Computed values

Task: estimate the DFT-r2SCAN result for a Si vacancy with added 4 H near the interface of SiO2 on Si0.75Ge0.25(110) strained to Si (2.9 Å into the Si0.75Ge0.25 from interface 1) (remark: one site in one model; includes a wider rearrangement of the stack; its rebonding leaves an atom further out short of a bond; not checked against measurements).
Answer: binding energy (positive if bound) relative to 4 separate atoms of interstitial H 9.5 Å into the Si0.75Ge0.25 (Fermi level at the VBM of Si0.75Ge0.25) 6.61 eV and binding energy (positive if bound) relative to 4 separate atoms of interstitial H 9.5 Å into the Si0.75Ge0.25 (Fermi level at mid-gap of Si0.75Ge0.25) 7.71 eV

Task: estimate the harmonic transition-state theory on rev-vdW-DF2 result for the reaction MoO2(acac)2* → MoO2(CH3C(O)CC(CH3)O)(acac)* + H* on Mo(110) precovered with 1.1 acac per nm² (1.75 nm² cell, acac: acetylacetonate) (remark: this method missed its lab check on clean surfaces' barriers; the barrier may be far too high, as the path may not begin at the reactant's lowest pose; the search may have missed a lower arrangement of the layer; may be too fast, as any rise to the separated fragments isn't counted).
Answer: log₁₀ of the reaction probability per gas-surface collision at 300 °C, without blocking by the layer 0.0

Q: What does PBEsol + non-self-consistent spin-orbit coupling on rescaled r²SCAN geometries give for a freestanding 0.47 nm thick membrane with (112) surface orientation, made of Al₃Hf [I4/mmm] (D022 structure, 2 atomic layers, 300 K, current along [1-10]) (remark: not checked against measurements)?
A: The ballistic Landauer conductance per unit width at μ − EF = -0.2 eV is 3.05 G₀/nm, the ballistic Landauer conductance per unit width at μ − EF = -0.1 eV is 2.68 G₀/nm, the ballistic Landauer conductance per unit width at μ − EF = +0.1 eV is 2.46 G₀/nm and the ballistic Landauer conductance per unit width at μ − EF = +0.2 eV is 2.57 G₀/nm.

Q: What does r²SCAN+rVV10 give for an N atom (in a molecule with no bond to the surface; bonded to 2 H and C; accepting an H bond from O, donating an H bond to O) of intact adsorbed ethylenediamine on (101) surface of α-cristobalite SiO₂ with a single-silanol density of 4.9 nm⁻² (coverage 0.61 per nm²)?
A: The d_min(N–H) is 1.01 Å, the maximum N–H bond length is 1.02 Å, the N–C bond length is 1.47 Å, the r(H···A) as hydrogen-bond acceptor from O–H is 1.63 Å, the r(H···O) as hydrogen-bond donor is 2.10 Å and the Δz above the uppermost heavy atom of the adsorbate-free surface is 1.3 Å.